Computed values

Within r2SCAN, In₃Bi₃TeSe₅ (#8) (remark: doubtful) is found to have a static dielectric constant κ of 63. A neutral Bi-on-Te antisite (Bi(Te)) (site 1 of 2) in Y₆Ge₂BiTe₃ (#12) (36-atom simulation cell) was studied in BEEF-vdW, where its density of states within about 0.4 eV of the Fermi energy equals 0.216 states/eV per atom.